Computed values

IrIn2 [Fm-3m] | the RPA on formation and cohesion (on r2SCAN's orbitals) | cohesive energy E_coh from ACFDT-RPA 4.28 eV per atom
cobalt arsenic sulfide [Pmn2_1, No. 31] | the RPA on formation and cohesion (on r2SCAN's orbitals) | cohesive energy E_coh from ACFDT-RPA 3.76 eV per atom
NaAlSe2 [I4/mcm] | the RPA on formation and cohesion (on r2SCAN's orbitals) | cohesive energy E_coh from ACFDT-RPA 3.51 eV per atom | formation energy from exact exchange plus RPA correlation (EXX+RPA) -1.27 eV per atom
BrF4NO [I4cm, No. 108] | the RPA on formation and cohesion (on r2SCAN's orbitals) | cohesive energy E_coh from ACFDT-RPA 2.27 eV per atom | formation energy from exact exchange plus RPA correlation (EXX+RPA) -0.66 eV per atom
Cu3GaS4 [I-42m, No. 121] | the RPA on formation and cohesion (on r2SCAN's orbitals) | cohesive energy E_coh from ACFDT-RPA 3.39 eV per atom | formation energy from exact exchange plus RPA correlation (EXX+RPA) -0.46 eV per atom
CScTa [Pmmn, No. 59] | the RPA on formation and cohesion (on r2SCAN's orbitals) | cohesive energy E_coh from ACFDT-RPA 7.00 eV per atom | formation energy from exact exchange plus RPA correlation (EXX+RPA) -0.63 eV per atom
Co3Ga2 [P4/mmm, No. 123] | the RPA on formation and cohesion (on r2SCAN's orbitals) | cohesive energy E_coh from ACFDT-RPA 3.80 eV per atom
Ba3Zr2O7 [I4/mmm] | the RPA on formation and cohesion (on r2SCAN's orbitals) | cohesive energy E_coh from ACFDT-RPA 6.35 eV per atom
BeCaHSb [P3m1, No. 156] | the RPA on formation and cohesion (on r2SCAN's orbitals) | cohesive energy E_coh from ACFDT-RPA 3.11 eV per atom | formation energy from exact exchange plus RPA correlation (EXX+RPA) -0.65 eV per atom
BaHg [Pm-3m, No. 221] | the RPA on formation and cohesion (on r2SCAN's orbitals) | cohesive energy E_coh from ACFDT-RPA 1.66 eV per atom
strontium trisulfide [Aea2, No. 41] | the RPA on formation and cohesion (on r2SCAN's orbitals) | cohesive energy E_coh from ACFDT-RPA 3.65 eV per atom | formation energy from exact exchange plus RPA correlation (EXX+RPA) -1.22 eV per atom
Ca2OSb2Sr2 [I4/mmm, No. 139] | the RPA on formation and cohesion (on r2SCAN's orbitals) | cohesive energy E_coh from ACFDT-RPA 3.88 eV per atom | formation energy from exact exchange plus RPA correlation (EXX+RPA) -1.87 eV per atom